Simulation summary

barium strontium lead oxide (BaSr$_{2}$PbO) (P4/mmm) / DFT (PBE) (remark: doubtful) / density 5.924 g/cm³ / lattice constant c 5.409 Å / mean distance from Ba to its 2 nearest neighbours 2.705 Å
B2 BeNi, (110)-oriented surface, film thickness 5.5 Å / WC (remark: doubtful: it includes the strain energy of another functional's geometry) / surface energy 2.56 J/m2